Simulation summary

[PBEsol ΔSCF on r2SCAN+rVV10 geometries] clean (111) surface of copper, surface Cu atom (bonded to 9 Cu, and to Cl of the adsorbate; 0.1 Å above the adsorbate-free surface's top heavy atom; one of 6 alike) beside reacted GaCl3 (split into ClGa (on Cu) and 2 × Cl (on Cu)), surface concentration Γ = 1.14 nm⁻² (remark: its lab check passed, but had no case like this; other products may be lower): binding energy of the Cu 2p3/2 photoemission line (zero at the Fermi level, calibrated using one measured line) = 932.57 eV, EB(Cu 2p3/2) − EB(substrate Cu 2p3/2) = -0.24 eV